First-principles data

Crystal, Symmetry, System, Functional, Result
AlCCe3, #221, "zinc-for-aluminum substitution, 1 in 8", HISS, density of states N(E) averaged over approximately EF ± 0.4 eV 0.489 states/eV per atom; near-EF spin polarization -2.39 %; highest spin magnetic moment among all atomic sites 0.944 μ_B
Hf2Ni9Sn, #123, "neutral nickel-site vacancy (site 1 of 4), 48-atom cell", DFT (PBEsol), density of states N(E) averaged over approximately EF ± 0.4 eV 0.371 states/eV per atom
Sc4CSe3, Cmmm, "neutral Sc vacancy (13-fold site), 32-atom cell", r2SCAN+SOC, density of states N(E) averaged over approximately EF ± 0.4 eV 0.313 states/eV per atom
Sr6Mg2N, Fm-3m, "neutral Sr interstitial, 36-atom cell", DFT (r2SCAN), density of states N(E) averaged over approximately EF ± 0.4 eV 0.861 states/eV per atom
AlMg3, #69, -, optPBE-vdW, density of states N(E) averaged over approximately EF ± 0.4 eV 0.411 states/eV per atom
AuBaIn3, #107, "neutral gold self-interstitial, 25-atom cell", hybrid DFT (HSE06), density of states N(E) averaged over approximately EF ± 0.4 eV 0.334 states/eV per atom
Ge2LaMgPt, #119, -, SCAN+rVV10, density of states N(E) averaged over approximately EF ± 0.4 eV 0.246 states/eV per atom
Ag2IrZn8, #71, -, HISS, density of states N(E) averaged over approximately EF ± 0.4 eV 0.203 states/eV per atom
Nb3Rh, #223, "tungsten-for-niobium substitution, 4.17% W", DFT (r2SCAN), density of states N(E) averaged over approximately EF ± 0.4 eV 0.848 states/eV per atom
CGeSiSn, #6, -, hybrid DFT (HSE06), density of states N(E) averaged over approximately EF ± 0.4 eV 0.106 states/eV per atom
AlMnNbRu, #216, -, DFT (PBEsol), density of states N(E) averaged over approximately EF ± 0.4 eV 0.862 states/eV per atom; near-EF spin polarization -57.71 %; highest spin magnetic moment among all atomic sites 0.896 μ_B
AgAl3La12, #123, "germanium-for-aluminum substitution (site 2 of 2), 1 in 6", hybrid DFT (HSE06), density of states N(E) averaged over approximately EF ± 0.4 eV 1.005 states/eV per atom